DFT results

According to r2SCAN, CaAu4In (Cmmm) has a principal EFG component V<sub>zz</sub> at the Ca site of -0.67 ×10²¹ V/m², a quadrupole asymmetry parameter for calcium of 0.18, a Ca quadrupolar coupling constant C<sub>Q</sub> (absolute value) of 0.658 MHz, a max. NQR freq. (Ca) of 0.141 MHz, a principal EFG component V<sub>zz</sub> at the In site of 0.89 ×10²¹ V/m² and a quadrupole asymmetry parameter for indium of 0.57.

At the r2SCAN level, FeLaBC (P4/nmm, tetragonal) shows a principal EFG component V<sub>zz</sub> at the B site of -1.84 ×10²¹ V/m², a quadrupole asymmetry parameter for boron of 0.00, a B quadrupolar coupling constant C<sub>Q</sub> (absolute value) of 1.80 MHz, a max. NQR freq. (B) of 0.902 MHz, a principal EFG component V<sub>zz</sub> at the C site of -2.40 ×10²¹ V/m² and a quadrupole asymmetry parameter for carbon of 0.00.

At the r2SCAN level, CmSiBO5 (P31) shows a principal EFG component V<sub>zz</sub> at the Si site of 4.09 ×10²¹ V/m², a quadrupole asymmetry parameter for silicon of 0.97, a principal EFG component V<sub>zz</sub> at the B site of 0.61 ×10²¹ V/m², a quadrupole asymmetry parameter for boron of 0.83, a B quadrupolar coupling constant C<sub>Q</sub> (absolute value) of 0.596 MHz and a max. NQR freq. (B) of 0.330 MHz.

At the r²SCAN+rVV10 level, Bi<sub>2</sub>Ba<sub>5</sub>O<sub>2</sub> (P4/mmm, tetragonal) shows a principal EFG component V<sub>zz</sub> at the O site of -1.05 ×10²¹ V/m², a quadrupole asymmetry parameter for oxygen of 0.00, an O quadrupolar coupling constant C<sub>Q</sub> (absolute value) of 0.651 MHz and a max. NQR freq. (O) of 0.195 MHz.

According to r2SCAN, In<sub>4</sub>Au<sub>3</sub>RhSr<sub>2</sub> (P-4m2, tetragonal) has a principal EFG component V<sub>zz</sub> at the Sr site of 0.92 ×10²¹ V/m², a quadrupole asymmetry parameter for strontium of 0.25, a Sr quadrupolar coupling constant C<sub>Q</sub> (absolute value) of 6.76 MHz and a max. NQR freq. (Sr) of 1.12 MHz.

According to r²SCAN+rVV10, C<sub>6</sub>H<sub>6</sub>AgBF<sub>4</sub>N<sub>4</sub> (Pc, monoclinic) has a principal EFG component V<sub>zz</sub> at the Ag site of -24.1 ×10²¹ V/m², a quadrupole asymmetry parameter for silver of 0.12, a principal EFG component V<sub>zz</sub> at the B site of -0.194 ×10²¹ V/m², a quadrupole asymmetry parameter for boron of 0.67, a B quadrupolar coupling constant C<sub>Q</sub> (absolute value) of 0.190 MHz and a max. NQR freq. (B) of 0.102 MHz.

At the r2SCAN level, Al<sub>3</sub>Cu<sub>2</sub>NiTi<sub>2</sub>Sc (Amm2, orthorhombic) shows a principal EFG component V<sub>zz</sub> at the Sc site of -2.00 ×10²¹ V/m², a quadrupole asymmetry parameter for scandium of 0.70, a Sc quadrupolar coupling constant C<sub>Q</sub> (absolute value) of 10.6 MHz, a max. NQR freq. (Sc) of 2.16 MHz, a principal EFG component V<sub>zz</sub> at the Ti site of -2.59 ×10²¹ V/m² and a quadrupole asymmetry parameter for titanium of 0.49.

According to r2SCAN, B2H8Zn (I4_122) has a principal EFG component V<sub>zz</sub> at the Zn site of 1.54 ×10²¹ V/m², a quadrupole asymmetry parameter for zinc of 0.75, a Zn quadrupolar coupling constant C<sub>Q</sub> (absolute value) of 4.53 MHz, a max. NQR freq. (Zn) of 1.25 MHz, a principal EFG component V<sub>zz</sub> at the B site of 0.96 ×10²¹ V/m² and a quadrupole asymmetry parameter for boron of 0.42.

According to r2SCAN, V<sub>4</sub>AlS<sub>8</sub> (F-43m, cubic) has a principal EFG component V<sub>zz</sub> at the Al site of 0.00 ×10²¹ V/m², a principal EFG component V<sub>zz</sub> at the V site of -0.19 ×10²¹ V/m², a quadrupole asymmetry parameter for vanadium of 0.00, a V quadrupolar coupling constant C<sub>Q</sub> (absolute value) of 0.233 MHz and a max. NQR freq. (V) of 0.050 MHz.

According to r2SCAN, SnAu<sub>11</sub>Ca (C2/m, monoclinic) has a principal EFG component V<sub>zz</sub> at the Ca site of -0.25 ×10²¹ V/m², a quadrupole asymmetry parameter for calcium of 0.92, a Ca quadrupolar coupling constant C<sub>Q</sub> (absolute value) of 0.248 MHz, a max. NQR freq. (Ca) of 0.048 MHz, a principal EFG component V<sub>zz</sub> at the Sn site of -8.22 ×10²¹ V/m² and a quadrupole asymmetry parameter for tin of 0.48.

At the r2SCAN level, NiFeBaAs<sub>2</sub> (I-4m2, tetragonal) shows a principal EFG component V<sub>zz</sub> at the Ni site of -0.85 ×10²¹ V/m², a quadrupole asymmetry parameter for nickel of 0.09, a Ni quadrupolar coupling constant C<sub>Q</sub> (absolute value) of 3.31 MHz, a max. NQR freq. (Ni) of 1.66 MHz, a principal EFG component V<sub>zz</sub> at the As site of -3.20 ×10²¹ V/m² and a quadrupole asymmetry parameter for arsenic of 0.20.

At the r²SCAN+U level, MgMnV2O6 (Cm) shows a principal EFG component V<sub>zz</sub> at the Mg site of -1.17 ×10²¹ V/m², a quadrupole asymmetry parameter for magnesium of 0.62, a Mg quadrupolar coupling constant C<sub>Q</sub> (absolute value) of 5.62 MHz, a max. NQR freq. (Mg) of 1.58 MHz, a principal EFG component V<sub>zz</sub> at the Mn site of 3.37 ×10²¹ V/m² and a quadrupole asymmetry parameter for manganese of 0.41.

According to r2SCAN, Pd<sub>4</sub>CuSe<sub>8</sub> (R-3m, rhombohedral) has a principal EFG component V<sub>zz</sub> at the Cu site of 0.43 ×10²¹ V/m², a quadrupole asymmetry parameter for copper of 0.00, a Cu quadrupolar coupling constant C<sub>Q</sub> (absolute value) of 2.31 MHz and a max. NQR freq. (Cu) of 1.15 MHz.

At the r2SCAN level, In<sub>4</sub>MnLiS<sub>8</sub> (Cm, monoclinic) shows a principal EFG component V<sub>zz</sub> at the Li site of -0.03 ×10²¹ V/m², a principal EFG component V<sub>zz</sub> at the Mn site of -1.40 ×10²¹ V/m², a quadrupole asymmetry parameter for manganese of 0.30, a Mn quadrupolar coupling constant C<sub>Q</sub> (absolute value) of 11.2 MHz and a max. NQR freq. (Mn) of 3.30 MHz.

According to r2SCAN, In5RhTb (P4/mmm) has a principal EFG component V<sub>zz</sub> at the Rh site of -0.19 ×10²¹ V/m² and a quadrupole asymmetry parameter for rhodium of 0.00.

According to r2SCAN, Ga<sub>2</sub>Co<sub>4</sub>Mn<sub>2</sub>C (I4/mmm, tetragonal) has a principal EFG component V<sub>zz</sub> at the C site of -1.75 ×10²¹ V/m² and a quadrupole asymmetry parameter for carbon of 0.00.